hafnium titanate [No. 88] by r²SCAN -> size of the Ti NMR quadrupolar coupling CQ 39.8 MHz, highest NQR transition frequency for Ti 8.54 MHz, Vzz at the O nucleus -2.01 ×10²¹ V/m², O-site field-gradient asymmetry parameter 0.50, size of the O NMR quadrupolar coupling CQ 1.24 MHz, highest NQR transition frequency for O 0.357 MHz
B2Co5Mg2V [No. 127] by r²SCAN -> vanadium 3d occupation number per atom 3.9, occupied V 3d band center relative to the Fermi level -2.59 eV, cobalt 3d occupation number per atom 8.0, occupied Co 3d band center relative to the Fermi level -2.09 eV, boron 2p occupation number per atom 2.9, occupied B 2p band center relative to the Fermi level -4.41 eV
AlHf2N [No. 166] by r²SCAN -> perceptual lightness L* 78, a* coordinate in CIELAB color space 0.00, colour coordinate b* 0.00, C* 0.00
CuCmOTe [P4/nmm] by HSE -> calculated energy gap 2.21 eV
Ba3EuBr4F4 [P4mm] by r2SCAN+rVV10 -> net magnetization 0.58 Bohr magnetons per atom
RbLaGe2Cl8 [P-1] by r2SCAN+rVV10 shifted to the HSE06 gap -> RI (long-wavelength limit) 1.84, ε∞ 3.38, index of refraction at 589 nm 1.89, birefringence Δn at long wavelengths 0.108, double refraction for 589 nm light 0.131, νd 23
LaNiIrO6 [P312] by r2SCAN+U -> lanthanum 5d occupation number per atom 1.0, occupied La 5d band centre relative to the VBM -3.50 eV, lanthanum 4f occupation number per atom 0.2, occupied La 4f band centre relative to the VBM -2.28 eV, nickel 3d occupation number per atom 8.0, occupied Ni 3d band centre relative to the VBM -3.41 eV
CdHIS [No. 31] by r2SCAN+rVV10 -> formation energy relative to the convex hull 6 meV per atom, energy of cohesion 2.57 eV atom⁻¹, volumetric mass density 4.82 g/cc, formation energy per atom including spin-orbit coupling -0.516 eV atom⁻¹
CRu2Sn2Y2 [No. 12] by r²SCAN -> perceptual lightness L* 72, a* coordinate in CIELAB color space 2, colour coordinate b* 1, C* 2
Cl6InSnV [No. 149] by r2SCAN+U+rVV10 -> effective mass of conduction electrons within the a–b plane 3.0 mₑ, electron effective mass along [001] 5.1 mₑ
Sb2Sc6SeTe3 [No. 12] by r²SCAN -> Im ε_inter at ħω = 3 eV 8.2, Im ε_inter at ħω = 5 eV 7.6
CuPTi [No. 62] by r²SCAN -> single-crystal elastic constant C44 76.1 GPa, single-crystal elastic constant C55 80.0 GPa, single-crystal elastic constant C66 117 GPa
B4TaV [No. 191] by r²SCAN -> magnitude of the V spin magnetic moment with spin-orbit coupling 0.60 Bohr magnetons
GaIrNi14 [No. 38] by r²SCAN -> magnitude of the Ir spin magnetic moment with spin-orbit coupling 0.40 Bohr magnetons, net μ_spin (SOC) 9.92 μB per formula unit
CuF5Ni [No. 2] by r2SCAN+U -> me* along [01−1] 0.86 mₑ, conduction-band effective mass at 12° from [1−1−1] 14 mₑ
Li4MnNi3O16P4 [No. 6] by r2SCAN+U -> VB1–VB2 splitting in the spin channel of the VBM 0.09 eV, E_VBM − E_VBM(opposite spin) 1.25 eV